Calculated properties

- tetragonal CuBiOTe (P4/nmm, #129), neutral Cu-on-Te antisite (Cu_Te), 32-atom cell, from the pure elements: PBEsol defect formation enthalpy ΔH_f 2.4 eV
- trigonal Mo4Se7Te (P3m1, #156), neutral Se vacancy (V_Se) (site 3 of 7), 48-atom cell, from the pure elements: r²SCAN+rVV10 (remark: doubtful: it includes the strain energy of another functional's geometry) defect formation enthalpy ΔH_f 3.2 eV
- orthorhombic MgZnO2 (Pmn21, #31), neutral Zn-on-Mg antisite (Zn_Mg), 32-atom cell, from the pure elements: PBE+D3(BJ) (remark: doubtful: it includes the strain energy of another functional's geometry) defect formation enthalpy ΔH_f 2.4 eV
- tetragonal CoCu2Al3 (P4/mmm, #123), neutral Cu vacancy (V_Cu), 24-atom cell, from the pure elements: PBEsol defect formation enthalpy ΔH_f 0.3 eV
- orthorhombic TiVGe4 (F222, #22), neutral Ti vacancy (Vac_Ti), 36-atom cell, from the pure elements: r²SCAN+SOC (remark: doubtful: it includes the strain energy of another functional's geometry) defect formation enthalpy ΔH_f 2.6 eV
- trigonal CaZn2AsSb (P3m1, #156), neutral Zn vacancy (V_Zn) (4-fold site), 30-atom cell, from the pure elements: PET-MAD-S 1.6 (machine-learned potential) defect formation enthalpy ΔH_f 1.3 eV
- trigonal Al2AsP (P3m1, #156), neutral Li at an interstitial site (Li_i), 36-atom cell, from the pure elements: MACE-MPA-0 (machine-learned potential) defect formation enthalpy ΔH_f -0.5 eV
- tetragonal TiIrO4 (P-421m, #113), neutral Ir vacancy (V_Ir), 24-atom cell, from the pure elements: r2SCAN defect formation enthalpy ΔH_f 4.4 eV
- InAl2AsSb2 (I-4m2), neutral Sb-on-Al antisite, 30-atom cell, from the pure elements: SevenNet-0 (machine-learned potential) defect formation enthalpy ΔH_f 1.1 eV
- monoclinic Pt3PdSi4 (Pm, #6), neutral N at an interstitial site (N_i), 32-atom cell, from the pure elements: PBEsol defect formation enthalpy ΔH_f 1.2 eV
- orthorhombic AlGaH6 (Imma, #74), neutral H vacancy (V_H) (next to 1 Al and 1 Ga), 32-atom cell, from the pure elements: LDA defect formation enthalpy ΔH_f 1.0 eV
- trigonal Cs2LiGaF6 (P-3m1, #164), neutral Li self-interstitial (Li_i), 30-atom cell, from the pure elements: PBEsol defect formation enthalpy ΔH_f 1.2 eV
- triclinic InGa2AlSb4 (P1, #1), neutral Ga-on-Al antisite (Ga_Al), 32-atom cell, from the pure elements: PBEsol defect formation enthalpy ΔH_f 0.0 eV
- hexagonal molybdenum mononitride (MoN) (P63/mmc, #194), neutral N self-interstitial (N_i), 32-atom cell, Mo-rich: MACE-MPA-0 (machine-learned potential) defect formation enthalpy ΔH_f 4.5 eV
- triclinic Zr2Ta5C7 (P-1, #2), neutral Zr-on-Ta antisite (Zr_Ta) (site 3 of 3), 28-atom cell, from the pure elements: PET-OMat-S (machine-learned potential) defect formation enthalpy ΔH_f -0.6 eV
- rhombohedral CoNiSi4 (R-3m, #166), neutral Co-on-Si antisite (Co_Si) (10-fold site), 24-atom cell, from the pure elements: PET-OMat-S (machine-learned potential) defect formation enthalpy ΔH_f 0.9 eV